First-principles data

crystal  symmetry  theory  field gradient Vzz (Mo) [×10²¹ V/m²]  field gradient's asymmetry (Mo)  quadrupole coupling size (Mo) [MHz]  highest NQR line (Mo) [MHz]  field gradient Vzz (Ni) [×10²¹ V/m²]  field gradient's asymmetry (Ni)
MoFe2Ni  I-4m2  DFT (r2SCAN)  2.00  0.00  1.07  0.320  -1.85  0.00